Calculated properties

Task: estimate the r²SCAN ΔSCF on r²SCAN+rVV10 geometries result for a C atom (in C12H31N4W; bonded to N and 3 C; one of 2 alike) of reacted W(NtBu)2(NMe2)2 (turned into C12H31N4W (with H from the slab, on O)) on α-quartz SiO2(0001) with 9.7 geminal silanols per nm² (coverage 0.70 per nm²) (remark: not checked against measurements; other products may be lower).
Answer: core-level C 1s binding-energy shift (relative to C bonded to N and 3 C in gaseous W(NtBu)2(NMe2)2) 0.28 eV, initial-state part of the C 1s shift (relative to C bonded to N and 3 C in gaseous W(NtBu)2(NMe2)2) 0.78 eV and final-state (screening) part of the C 1s shift (relative to C bonded to N and 3 C in gaseous W(NtBu)2(NMe2)2) -0.50 eV